Relaxed structures from a DFT study of interstitial O near the interface of amorphous Al2O3 on amorphous InGaZnO4

They can include metastable forms and reference structures, such as a clean host or a free molecule. Learned potentials proposed many of the starting structures, and made any amorphous part.

A periodic cell (Al52Ga20In20O159Zn20), relaxed in r2SCAN:
271
Lattice="11 0 0 0 11 0 0 0 25.6374" pbc="T T T"
O 7.589 9.494 0.221
Ga 8.304 3.773 0.319
O 0.297 9.927 0.254
In 2.577 3.963 0.483
Zn 6.946 0.262 0.675
Zn 3.556 0.536 0.678
O 5.729 7.19 0.661
In 3.597 7.536 1.043
Ga 5.692 5.304 1.084
O 8.997 5.332 1.12
O 1.407 7.739 1.138
In 9.426 9.101 1.066
O 5.84 3.227 1.181
In 10.979 6.158 1.204
O 3.839 5.406 1.303
O 3.39 9.769 1.525
O 3.11 2.226 1.616
O 9.069 2.664 1.602
Zn 10.969 2.893 1.63
O 0.399 0.977 1.743
Zn 1.508 9.687 1.873
O 0.96 4.439 2.166
O 5.812 0.279 2.337
O 9.631 7.557 2.548
O 8.809 10.6 2.486
Ga 5.763 2.109 2.578
O 6.388 5.539 2.872
Zn 8.462 5.817 2.977
Ga 10.395 0.288 3.111
O 4.301 7.698 3.071
Ga 2.794 2.02 3.399
Zn 8.832 2.858 3.502
O 0.413 9.717 3.521
In 4.274 9.873 3.467
O 0.992 6.665 3.644
O 2.736 0.264 3.826
O 7.139 2.072 3.815
O 4.558 2.626 3.923
Zn 4.987 4.662 3.987
Ga 1.334 4.832 3.964
Ga 10.743 7.993 3.974
Zn 2.823 7.085 4.136
In 7.365 10.922 4.125
O 9.38 4.516 4.272
In 6.025 7.306 4.274
O 1.599 2.972 4.38
O 6.025 9.373 4.435
O 10.081 1.464 4.493
O 3.199 5.175 4.554
O 7.923 6.859 4.984
O 2.889 8.693 5.144
Zn 1.708 10.212 5.105
Ga 5.681 2.416 5.536
O 6.2 4.211 5.508
O 8.695 10.062 5.528
Zn 0.076 3.017 5.668
O 10.633 8.113 5.782
O 0.857 4.95 5.885
O 6.599 0.917 5.978
In 8.271 4.944 5.962
O 5.083 6.745 6.112
O 3.693 10.944 6.208
In 9.737 0.565 6.471
In 2.796 4.205 6.469
In 8.646 8.202 6.569
O 4.153 2.557 6.662
O 0.737 10.755 6.725
Zn 0.228 6.523 6.754
In 3.768 8.066 6.932
O 9.687 2.661 7.029
Zn 2.523 1.141 7.135
O 1.44 2.701 7.234
O 4.363 10.145 7.245
Zn 5.682 5.363 7.375
O 9.362 6.271 7.397
O 1.682 7.639 7.648
In 6.487 10.789 7.679
O 7.403 4.402 7.799
O 7.093 8.778 7.838
Ga 0.762 9.285 7.865
O 8.484 0.427 8.188
O 3.99 4.633 8.175
In 8.073 2.551 8.541
Ga 4.424 2.722 8.576
O 6.073 1.856 8.674
O 10.108 9.043 8.66
In 0.188 3.105 8.866
O 3.344 1.083 9.012
Zn 8.451 5.53 9.044
O 4.179 8.296 9.016
Ga 3.874 10.177 9.211
O 5.971 6.109 9.267
O 1.955 9.759 9.288
O 10.972 1.141 9.545
Zn 2.192 7.633 9.627
O 9.385 3.831 9.684
In 6.308 8.136 9.671
O 5.69 10.359 9.775
O 1.676 3.926 10.037
Zn 1.672 0.515 10.087
In 9.399 10.947 10.052
Ga 4.619 5.283 10.21
Ga 9.961 7.904 10.163
O 8.301 7.07 10.257
O 4.5 3.392 10.391
O 0.461 6.928 10.414
Zn 6.112 1.223 10.565
O 8.06 1.498 10.605
O 3.173 6.41 10.745
Ga 2.851 3.035 11.23
O 9.752 9.365 11.335
In 1.175 5.337 11.632
O 2.188 1.397 11.677
In 9.17 2.842 11.761
O 3.38 9.346 11.783
O 5.411 5.898 11.953
Zn 7.488 6.263 11.97
Ga 4.23 7.474 11.952
O 5.894 8.469 11.962
O 5.216 1.19 12.236
O 10.959 3.65 12.273
O 8.12 4.539 12.411
Zn 4.986 10.3 12.413
O 2.81 4.248 12.577
O 10.114 1.031 12.734
Ga 0.933 1.255 13.014
Ga 9.796 8.934 13.136
O 8.306 7.738 13.229
Ga 2.295 9.102 13.298
Zn 4.377 4.892 13.399
O 0.551 8.273 13.424
O 3.268 7.354 13.489
Ga 5.933 2.019 13.676
O 7.79 2.168 13.743
O 0.537 5.617 13.651
Ga 6.699 8.429 13.774
O 1.554 10.746 13.876
O 5.875 3.824 14.008
Al 0.066 3.981 14.072
Al 7.749 4.053 14.063
O 6.253 10.183 14.063
O 0.98 2.48 14.336
O 9.501 9.931 14.63
Al 0.644 6.986 14.661
In 9.322 1.062 14.781
O 9.433 3.775 14.845
O 7.472 5.576 15.038
O 3.137 9.236 15.083
O 5.74 7.603 15.219
O 4.137 5.694 15.327
Al 3.66 7.509 15.31
O 5.324 1.444 15.367
O 10.22 7.245 15.646
Al 1.965 10.443 15.618
O 1.991 6.776 15.73
Al 6.192 10.926 15.667
O 3.082 3.397 15.825
Al 5.832 5.689 15.825
Al 8.649 6.494 16.049
Al 1.42 2.514 16.078
O 0.676 4.261 16.058
Al 2.467 5.048 16.07
Al 9.843 8.983 16.119
O 7.831 0.315 16.217
O 2.264 0.993 16.304
Al 4.606 2.756 16.405
O 8.185 8.245 16.357
O 0.503 9.668 16.359
O 10.542 1.866 16.481
Al 9.82 3.566 16.667
O 5.753 4.098 16.77
O 5.54 9.749 16.792
Al 6.516 8.215 16.933
O 8.079 2.806 17.242
O 8.934 5.142 17.19
O 3.97 7.665 17.287
O 6.652 6.386 17.367
Al 7.285 4.322 17.623
O 2.753 10.169 17.71
Al 7.901 1.149 17.774
O 2.527 5.212 17.845
O 4.309 1.936 17.926
Al 4.206 9.309 17.852
Al 2.65 1.055 18.143
O 1.551 2.582 18.054
Al 1.014 9.592 18.069
Al 2.741 6.876 18.327
O 10.328 3.515 18.494
O 10.182 9.099 18.507
O 6.49 0.531 18.645
Al 10.892 1.789 18.63
Al 1.164 4.306 18.638
O 1.381 7.954 18.555
O 6.747 8.499 18.713
O 0.875 0.207 18.826
O 9.327 0.812 18.753
O 0.127 5.751 18.881
Al 7.211 6.787 19.146
Al 9.466 5.05 19.209
O 7.477 4.745 19.332
O 8.951 6.841 19.32
Al 10.704 7.441 19.26
Al 5.127 1.517 19.473
O 4.561 9.347 19.636
Al 9.486 10.296 19.643
Al 6.388 9.969 19.793
O 3.344 0.897 19.89
O 3.466 6.741 19.939
O 1.881 4.247 20.343
O 5.957 6.391 20.349
O 0.451 1.923 20.441
O 6 2.805 20.454
O 8.002 10.17 20.508
Al 0.98 0.207 20.713
Al 4.852 7.766 20.739
Al 6.162 4.627 20.791
O 2.074 9.765 20.849
O 5.574 0.355 20.879
O 9.777 4.719 20.941
Al 3.764 10.478 20.948
O 0.114 7.489 20.991
Al 2.955 5.479 21.055
O 10.454 10.364 21.072
Al 1.298 3.005 21.479
O 6.209 8.778 21.46
O 4.384 4.578 21.629
Al 6.606 1.661 21.823
Al 0.061 5.795 21.81
Al 1.667 8.182 21.775
O 3.622 8.246 22.002
Al 7.597 9.617 22.138
O 1.83 6.288 22.151
O 8.275 2.345 22.254
O 7.197 4.861 22.306
Al 8.881 4.2 22.391
O 1.002 0.48 22.528
O 2.697 2.465 22.499
O 0.437 3.983 22.64
O 3.87 10.937 22.761
Al 4.151 3.377 22.913
Al 10.612 10.249 22.869
O 6.987 0.103 23.005
O 9.068 9.085 22.992
O 5.617 2.406 23.125
O 9.796 5.954 23.091
Al 2.472 0.863 23.307
O 0.768 8.867 23.277
O 5.036 6.438 23.605
Al 4.156 7.907 23.627
Al 6.593 5.765 23.718
Al 5.352 10.829 23.745
Al 9.293 7.474 23.774
Al 8.714 1.736 23.88
O 10.004 0.538 24.188
O 9.314 3.558 24.209
O 7.593 7.173 24.197
Al 0.101 3.955 24.337
O 5.368 9.123 24.253
O 4.071 3.494 24.678
O 2.826 8.039 24.741
O 2.151 0.551 24.967
Al 5.716 2.649 25.024
Al 1.052 8.409 25.024
O 6.708 4.617 25.11
O 5.199 0.817 25.225
O 7.503 1.959 25.179
O 0.994 5.169 25.221
O 10.276 7.677 25.242
Al 6.575 8.232 25.207
O 0.58 2.588 25.341
Al 0.446 0.753 25.509

A periodic cell (Al52Ga20In20O159Zn20, charge +1, net moment 1 μB), relaxed in r2SCAN:
271
Lattice="11 0 0 0 11 0 0 0 25.6374" pbc="T T T"
O 7.588 9.492 0.243
Ga 8.289 3.747 0.326
O 0.279 9.927 0.263
In 2.575 3.956 0.497
Zn 6.919 0.262 0.622
Zn 3.551 0.54 0.639
O 5.716 7.199 0.681
Ga 5.698 5.31 1.097
O 8.987 5.304 1.124
In 3.576 7.514 1.063
O 1.391 7.726 1.134
In 9.42 9.09 1.094
O 5.868 3.226 1.193
In 10.959 6.143 1.165
O 3.842 5.394 1.33
O 3.381 9.772 1.495
O 3.112 2.207 1.615
O 9.051 2.634 1.622
Zn 10.952 2.887 1.641
O 0.411 0.972 1.769
Zn 1.508 9.663 1.849
O 0.94 4.441 2.176
O 5.807 0.277 2.279
Ga 5.793 2.086 2.574
O 9.662 7.515 2.557
O 8.85 10.548 2.577
O 6.398 5.549 2.894
Zn 8.469 5.785 2.982
O 4.309 7.731 3.103
Ga 10.429 0.283 3.152
Ga 2.837 1.979 3.399
In 4.382 9.903 3.357
Zn 8.826 2.811 3.521
O 0.447 9.691 3.52
O 1.094 6.688 3.684
O 2.844 0.238 3.915
O 7.135 2.009 3.86
O 4.593 2.607 3.922
Ga 1.388 4.841 3.945
Zn 5.016 4.643 3.994
Ga 10.781 7.949 3.973
In 7.478 10.895 4.246
O 9.348 4.475 4.282
Zn 2.891 7.128 4.258
In 6.058 7.324 4.305
O 1.675 2.961 4.389
O 6.085 9.393 4.412
O 10.101 1.429 4.562
O 3.236 5.175 4.562
O 7.949 6.863 5.03
Zn 1.688 10.139 5.035
O 2.973 8.743 5.292
Ga 5.742 2.342 5.526
O 6.185 4.156 5.545
Zn 0.046 2.978 5.611
O 8.795 10.059 5.668
O 0.853 4.87 5.845
O 10.713 8.072 5.782
In 8.263 4.936 5.973
O 6.709 0.902 6.083
O 5.107 6.731 6.128
O 3.923 10.937 6.29
In 2.796 4.024 6.353
O 4.136 2.324 6.616
In 9.808 0.536 6.672
Zn 0.271 6.446 6.725
In 8.738 8.177 6.655
O 0.855 10.692 6.744
In 3.821 8.011 7.037
O 9.691 2.641 7.073
Zn 2.43 0.976 7.216
O 1.432 2.607 7.207
O 4.464 10.181 7.274
Zn 5.66 5.284 7.353
O 9.414 6.19 7.384
O 1.742 7.522 7.656
O 7.408 4.391 7.824
O 7.089 8.737 7.838
Ga 0.797 9.161 7.828
In 6.566 10.77 7.811
O 3.978 4.466 8.063
O 8.524 0.401 8.394
Ga 4.38 2.616 8.537
O 10.112 8.845 8.483
In 8.056 2.544 8.565
O 6.05 1.821 8.682
In 0.184 3.121 8.81
O 3.332 0.956 9.034
Zn 8.496 5.515 9.03
O 4.196 8.291 9.073
O 5.891 6.079 9.232
O 1.876 9.655 9.343
O 10.945 1.118 9.396
Zn 2.121 7.519 9.628
O 9.414 3.851 9.697
In 6.333 8.091 9.656
Ga 3.808 10.047 9.665
O 5.704 10.329 9.888
Zn 1.602 0.49 10.007
O 1.635 3.951 10.027
Ga 9.933 7.921 10.092
Ga 4.626 5.216 10.223
O 8.275 7.056 10.233
In 9.412 0.186 10.416
O 4.459 3.337 10.366
O 0.398 6.896 10.426
Zn 6.029 1.293 10.585
O 7.948 1.686 10.663
O 3.177 6.367 10.741
Ga 2.804 3.038 11.2
O 9.717 9.346 11.289
O 2.141 1.395 11.595
In 1.127 5.323 11.642
O 3.458 9.462 11.631
In 9.142 2.993 11.749
Ga 4.287 7.383 11.933
O 5.408 5.813 11.95
Zn 7.499 6.332 11.983
O 5.916 8.388 12.02
O 5.215 1.176 12.285
O 10.986 3.593 12.324
O 10.087 0.962 12.439
Zn 5.127 10.268 12.415
O 8.143 4.638 12.473
O 2.77 4.214 12.59
Ga 0.871 1.277 12.903
Ga 9.819 8.954 13.108
O 8.339 7.761 13.249
Ga 2.325 9.164 13.204
Zn 4.372 4.792 13.404
O 3.267 7.468 13.412
O 0.574 8.309 13.369
O 0.442 5.645 13.618
Ga 5.997 1.989 13.693
O 7.862 2.185 13.741
Ga 6.741 8.422 13.842
O 1.552 10.78 13.776
O 5.904 3.791 14.003
Al 0.038 3.998 14.127
Al 7.741 4.093 14.096
O 6.318 10.19 14.082
O 0.716 2.329 14.371
Al 0.626 7.025 14.613
O 9.533 9.987 14.599
In 9.366 1.097 14.802
O 9.397 3.828 14.895
O 7.437 5.624 15.043
O 3.139 9.293 15.024
O 5.714 7.63 15.234
O 4.126 5.723 15.253
Al 3.644 7.558 15.272
O 5.361 1.452 15.381
Al 1.946 10.485 15.533
O 1.99 6.796 15.649
O 10.221 7.296 15.629
O 3.073 3.398 15.746
Al 6.222 10.936 15.694
Al 5.8 5.745 15.836
O 0.709 4.273 15.943
Al 2.465 5.064 16.014
Al 8.658 6.523 16.022
Al 1.389 2.523 16.066
Al 9.837 9.03 16.128
O 7.862 0.338 16.234
O 2.243 1.01 16.27
O 8.162 8.273 16.311
O 0.51 9.712 16.311
Al 4.597 2.776 16.379
O 10.495 1.901 16.547
Al 9.731 3.575 16.707
O 5.715 4.144 16.755
O 5.54 9.761 16.795
Al 6.515 8.235 16.953
O 8.907 5.186 17.191
O 8.026 2.855 17.265
O 3.934 7.692 17.253
O 6.618 6.412 17.387
Al 7.237 4.388 17.634
O 2.757 10.209 17.704
Al 7.887 1.187 17.79
O 2.501 5.237 17.791
Al 4.193 9.328 17.844
O 4.29 1.972 17.904
O 1.539 2.618 18.019
Al 1.021 9.633 18.022
Al 2.64 1.08 18.121
Al 2.719 6.897 18.307
O 10.157 9.136 18.432
O 10.318 3.558 18.489
O 1.365 7.991 18.515
O 6.466 0.558 18.63
Al 10.874 1.817 18.616
Al 1.162 4.333 18.638
O 6.751 8.527 18.718
O 0.862 0.234 18.799
O 9.306 0.853 18.772
O 0.125 5.784 18.86
Al 9.459 5.093 19.207
Al 7.205 6.816 19.17
Al 10.702 7.478 19.234
O 7.465 4.794 19.341
O 8.949 6.883 19.315
Al 5.11 1.554 19.458
O 4.551 9.368 19.627
Al 9.473 10.315 19.619
Al 6.375 9.999 19.793
O 3.331 0.934 19.871
O 3.446 6.76 19.918
O 1.878 4.266 20.331
O 0.45 1.945 20.417
O 5.99 2.839 20.44
O 5.941 6.424 20.363
O 7.994 10.191 20.496
Al 0.971 0.223 20.691
Al 4.832 7.794 20.739
Al 6.147 4.657 20.803
O 2.077 9.789 20.837
O 5.56 0.39 20.866
O 9.771 4.752 20.931
Al 3.756 10.521 20.927
O 0.116 7.519 20.965
O 10.454 10.362 21.043
Al 2.943 5.504 21.05
Al 1.287 3.021 21.469
O 6.188 8.816 21.457
O 4.37 4.605 21.633
Al 6.597 1.694 21.814
Al 0.045 5.828 21.8
Al 1.664 8.204 21.767
O 3.605 8.235 22.008
O 1.808 6.3 22.144
Al 7.59 9.639 22.128
O 8.271 2.366 22.242
O 7.194 4.882 22.307
Al 8.884 4.223 22.388
O 0.985 0.501 22.504
O 2.684 2.485 22.498
O 0.409 3.983 22.632
O 3.857 10.951 22.743
Al 10.604 10.261 22.849
Al 4.136 3.401 22.918
O 6.977 0.125 22.993
O 9.057 9.099 22.981
O 5.613 2.445 23.116
O 9.784 5.977 23.081
Al 2.454 0.874 23.291
O 0.761 8.884 23.271
O 5.029 6.444 23.628
Al 4.144 7.911 23.636
Al 6.587 5.772 23.726
Al 5.34 10.834 23.72
Al 9.276 7.492 23.773
Al 8.711 1.746 23.864
O 9.998 0.544 24.178
O 9.307 3.565 24.212
O 7.583 7.182 24.21
Al 0.097 3.939 24.334
O 5.36 9.133 24.255
O 4.06 3.5 24.687
O 2.816 8.038 24.751
O 2.13 0.548 24.95
Al 5.713 2.67 25.015
Al 1.041 8.412 25.015
O 6.694 4.617 25.113
O 5.19 0.834 25.193
O 7.501 1.965 25.168
O 0.998 5.152 25.215
O 10.264 7.681 25.241
Al 6.561 8.238 25.218
O 0.56 2.58 25.359
Al 0.432 0.749 25.513

A periodic cell (Al52Ga20In20O159Zn20, charge +1, net moment 1 μB), relaxed in r2SCAN:
271
Lattice="11 0 0 0 11 0 0 0 25.6374" pbc="T T T"
O 7.588 9.491 0.243
Ga 8.289 3.746 0.326
O 0.279 9.926 0.262
In 2.575 3.955 0.496
Zn 6.919 0.262 0.622
Zn 3.551 0.54 0.639
O 5.716 7.199 0.681
Ga 5.697 5.31 1.096
O 8.987 5.304 1.123
In 3.576 7.514 1.063
O 1.391 7.726 1.133
In 9.42 9.09 1.094
O 5.868 3.225 1.193
In 10.959 6.143 1.165
O 3.842 5.393 1.33
O 3.381 9.772 1.495
O 3.112 2.206 1.615
O 9.05 2.633 1.622
Zn 10.952 2.887 1.641
O 0.411 0.972 1.769
Zn 1.507 9.663 1.848
O 0.94 4.441 2.175
O 5.806 0.277 2.279
Ga 5.792 2.085 2.574
O 9.662 7.515 2.557
O 8.85 10.548 2.577
O 6.398 5.548 2.893
Zn 8.469 5.785 2.982
O 4.309 7.731 3.103
Ga 10.429 0.283 3.151
Ga 2.837 1.978 3.399
In 4.382 9.903 3.357
Zn 8.826 2.81 3.521
O 0.447 9.69 3.519
O 1.094 6.688 3.684
O 2.843 0.238 3.915
O 7.135 2.009 3.86
O 4.593 2.606 3.921
Ga 1.388 4.84 3.944
Zn 5.016 4.643 3.993
Ga 10.781 7.949 3.973
In 7.478 10.895 4.246
O 9.348 4.474 4.282
Zn 2.891 7.128 4.258
In 6.058 7.323 4.305
O 1.674 2.961 4.388
O 6.085 9.393 4.412
O 10.101 1.429 4.561
O 3.235 5.174 4.562
O 7.949 6.863 5.029
Zn 1.688 10.138 5.035
O 2.974 8.743 5.292
Ga 5.742 2.341 5.525
O 6.186 4.156 5.544
Zn 0.045 2.978 5.611
O 8.795 10.059 5.668
O 0.853 4.869 5.844
O 10.713 8.071 5.782
In 8.263 4.935 5.973
O 6.71 0.901 6.082
O 5.107 6.73 6.128
O 3.923 10.936 6.29
In 2.796 4.024 6.353
O 4.136 2.324 6.615
In 9.807 0.535 6.672
Zn 0.271 6.445 6.724
In 8.738 8.176 6.655
O 0.855 10.692 6.743
In 3.821 8.011 7.037
O 9.691 2.641 7.072
Zn 2.43 0.975 7.216
O 1.432 2.607 7.207
O 4.464 10.181 7.274
Zn 5.66 5.283 7.353
O 9.414 6.19 7.383
O 1.742 7.522 7.656
O 7.408 4.39 7.824
O 7.089 8.736 7.838
Ga 0.797 9.161 7.828
In 6.566 10.77 7.811
O 3.978 4.466 8.063
O 8.524 0.401 8.394
Ga 4.38 2.616 8.537
O 10.112 8.844 8.482
In 8.056 2.543 8.565
O 6.05 1.82 8.682
In 0.184 3.121 8.81
O 3.332 0.956 9.033
Zn 8.496 5.515 9.029
O 4.196 8.291 9.073
O 5.891 6.078 9.231
O 1.876 9.655 9.342
O 10.945 1.118 9.395
Zn 2.121 7.519 9.627
O 9.414 3.851 9.697
In 6.334 8.09 9.656
Ga 3.808 10.047 9.665
O 5.704 10.328 9.887
Zn 1.602 0.49 10.006
O 1.635 3.951 10.027
Ga 9.933 7.92 10.092
Ga 4.626 5.216 10.223
O 8.275 7.055 10.233
In 9.412 0.186 10.415
O 4.459 3.337 10.366
O 0.398 6.896 10.426
Zn 6.029 1.292 10.584
O 7.948 1.686 10.663
O 3.177 6.367 10.741
Ga 2.803 3.038 11.199
O 9.717 9.345 11.288
O 2.141 1.395 11.595
In 1.127 5.323 11.642
O 3.458 9.462 11.631
In 9.142 2.993 11.748
O 5.408 5.812 11.95
Ga 4.287 7.383 11.933
Zn 7.499 6.331 11.983
O 5.916 8.388 12.02
O 5.215 1.176 12.285
O 10.987 3.592 12.324
O 10.087 0.961 12.438
Zn 5.127 10.268 12.415
O 8.143 4.637 12.472
O 2.769 4.214 12.59
Ga 0.87 1.277 12.902
Ga 9.819 8.954 13.108
O 8.339 7.76 13.248
Ga 2.325 9.164 13.203
Zn 4.372 4.791 13.404
O 3.267 7.467 13.412
O 0.574 8.309 13.369
O 0.441 5.645 13.617
Ga 5.997 1.988 13.693
O 7.862 2.185 13.741
Ga 6.741 8.422 13.842
O 1.552 10.78 13.776
O 5.903 3.791 14.002
Al 0.038 3.997 14.127
Al 7.74 4.093 14.096
O 6.318 10.19 14.082
O 0.715 2.328 14.371
Al 0.625 7.024 14.613
O 9.532 9.987 14.599
In 9.367 1.097 14.802
O 9.396 3.828 14.895
O 7.437 5.624 15.042
O 3.139 9.293 15.024
O 5.714 7.63 15.234
O 4.126 5.722 15.252
Al 3.643 7.558 15.272
O 5.361 1.451 15.381
Al 1.946 10.485 15.533
O 1.99 6.796 15.648
O 10.221 7.295 15.629
O 3.073 3.397 15.746
Al 6.222 10.936 15.694
Al 5.8 5.745 15.835
O 0.709 4.273 15.942
Al 2.465 5.064 16.013
Al 8.658 6.523 16.021
Al 1.389 2.523 16.065
Al 9.837 9.03 16.128
O 7.862 0.338 16.234
O 2.242 1.01 16.27
O 8.162 8.272 16.311
O 0.51 9.712 16.311
Al 4.597 2.775 16.378
O 10.495 1.901 16.547
Al 9.73 3.575 16.707
O 5.714 4.144 16.755
O 5.54 9.761 16.795
Al 6.515 8.235 16.952
O 8.907 5.186 17.19
O 8.026 2.854 17.265
O 3.934 7.692 17.253
O 6.617 6.412 17.387
Al 7.236 4.388 17.634
O 2.757 10.209 17.704
Al 7.887 1.186 17.79
O 2.501 5.237 17.79
Al 4.193 9.328 17.844
O 4.289 1.972 17.904
O 1.539 2.618 18.018
Al 1.021 9.633 18.022
Al 2.64 1.079 18.121
Al 2.719 6.896 18.307
O 10.157 9.136 18.431
O 10.317 3.558 18.489
O 1.365 7.99 18.515
O 6.466 0.557 18.63
Al 10.874 1.817 18.616
Al 1.162 4.333 18.638
O 6.751 8.527 18.718
O 0.862 0.234 18.798
O 9.306 0.853 18.772
O 0.125 5.784 18.86
Al 9.459 5.093 19.206
Al 7.204 6.816 19.17
Al 10.702 7.478 19.234
O 7.465 4.794 19.341
O 8.949 6.883 19.315
Al 5.11 1.554 19.457
O 4.551 9.368 19.627
Al 9.473 10.314 19.619
Al 6.374 9.999 19.792
O 3.331 0.934 19.87
O 3.445 6.76 19.917
O 1.878 4.265 20.33
O 0.449 1.944 20.416
O 5.989 2.839 20.439
O 5.941 6.423 20.363
O 7.994 10.19 20.496
Al 0.97 0.223 20.69
Al 4.831 7.794 20.738
Al 6.147 4.657 20.803
O 2.077 9.789 20.837
O 5.56 0.39 20.866
O 9.771 4.752 20.93
Al 3.756 10.521 20.927
Al 2.942 5.504 21.05
O 0.116 7.519 20.965
O 10.453 10.362 21.042
Al 1.287 3.021 21.469
O 6.187 8.816 21.457
O 4.369 4.605 21.633
Al 6.596 1.694 21.813
Al 0.045 5.828 21.8
Al 1.664 8.204 21.766
O 3.604 8.235 22.008
O 1.808 6.3 22.144
Al 7.59 9.639 22.128
O 8.271 2.366 22.242
O 7.194 4.881 22.307
Al 8.884 4.223 22.388
O 0.985 0.5 22.504
O 2.684 2.485 22.497
O 0.409 3.983 22.632
O 3.857 10.951 22.743
Al 10.603 10.261 22.848
Al 4.135 3.401 22.917
O 6.977 0.124 22.993
O 9.056 9.099 22.98
O 5.613 2.444 23.115
O 9.784 5.977 23.081
Al 2.454 0.874 23.291
O 0.76 8.883 23.271
O 5.029 6.444 23.628
Al 4.144 7.91 23.636
Al 6.587 5.772 23.726
Al 5.34 10.833 23.72
Al 9.276 7.491 23.772
Al 8.711 1.746 23.863
O 9.998 0.543 24.178
O 9.307 3.565 24.212
O 7.582 7.181 24.21
Al 0.097 3.938 24.334
O 5.359 9.133 24.255
O 4.06 3.5 24.687
O 2.815 8.038 24.751
O 2.13 0.548 24.95
Al 5.713 2.67 25.015
Al 1.041 8.412 25.015
O 6.693 4.617 25.113
O 5.19 0.834 25.193
O 7.5 1.964 25.168
O 0.998 5.151 25.214
O 10.264 7.681 25.24
Al 6.561 8.238 25.218
O 0.56 2.58 25.359
Al 0.432 0.749 25.512
